Calculated properties

- Ca₃In (space group Fm3̄m): PBE DOS near E_F (about ±0.2 eV) 0.693 states/eV per atom, mean Fermi velocity ⟨v_F⟩ 4.062 10⁵ m/s
- Cu₂ScAlO₄ (space group P3̄m1): r2SCAN+rVV10 lowest zone-center optical phonon frequency (negative if imaginary) 60.27 1/cm
- LaNbC2 (space group R-3m): PET-OMat-S (machine-learned potential) bulk modulus 170 GPa
- Mo₄Se₃Te₅ (space group Pm): r2SCAN+D3(BJ) minimum first-shell distance around Se 2.519 Å, maximum first-shell bond length around selenium 2.682 Å
- Bi₄S₃Te₃, freestanding sheet, under an in-plane biaxial strain of +0.8%: PBEsol conduction-band effective mass 0.12 m₀
- SrBaHfSnO₆ (space group P4/mmm): MACE-MPA-0 (machine-learned potential) C44 81.62 GPa, Poisson's ratio (Hill) 0.244, polycrystalline longitudinal sound velocity 6.109 km/s, aggregate shear-wave velocity V_S 3.557 km/s, Θ_D (elastic) 483.1 K
- ScTiC2 (space group R-3m), -1% uniaxial strain along [0001]: RPBE DOS near E_F (about ±0.2 eV) 0.438 states/eV per atom, mean Fermi velocity ⟨v_F⟩ 5.671 10⁵ m/s
- AuIn2Sn2 (space group I4mm): TPSS E_f -0.07 eV atom⁻¹
- TaCuAl (space group Amm2), at 6 GPa: r2SCAN+SOC computed bandgap 0.00 eV
- CuAl (space group P6̄m2): PBE lattice parameter along the a axis 2.795 Å, cell length c 4.068 Å, mass density 5.463 g cm⁻³, average distance from each atom to its closest neighbor 2.596 Å, minimum first-shell distance around Al 2.596 Å, maximum first-shell bond length around aluminum 2.795 Å [expt.: CuAl (η, C2/m): density 5.31 g/cm³]
- ThAl (space group Cmcm), +1.2% strain applied along the [100] axis: AM05 volume 26.0 Å³/atom
- CdHfAs2O8 (space group I-4m2), -2.4% biaxial strain in the (001) plane: CHGNet 0.3.0 (machine-learned potential) E_strain 8.189 meV per atom, average in-plane stress (σ_xx + σ_yy)/2 (tensile > 0) -4.824 GPa
- PbSiN₂ (space group P3m1): HSE06 computed minimum direct band gap 1.841 eV
- Co₅Pt₂SiGe₃ (space group P6̄m2), at 6 GPa: PBEsol DOS near E_F (about ±0.4 eV) 0.887 states/eV per atom, electron spin polarization in an energy window around E_F -43.51 %, largest atomic spin magnetic moment 1.357 μB
- Ruddlesden–Popper Sr₄Ti₃O₁₀, +0.8% strain applied along the [100] axis: PBEsol cell length c 27.97 Å, mass density 5.091 g cm⁻³, average distance from each atom to its closest neighbor 2.100 Å, minimum first-shell distance around O 1.939 Å, maximum first-shell bond length around oxygen 1.980 Å, ⟨ε_⊥⟩ -0.181 % [expt.: unstrained Sr4Ti3O10 (Ruddlesden-Popper, I4/mmm): a = 3.9, c = 28.1 Å]
- Ni₃PdSi₄ (space group Pm), +2.4% strain applied along the [010] axis: MACE-MPA-0 (machine-learned potential) volume 12.8 Å³/atom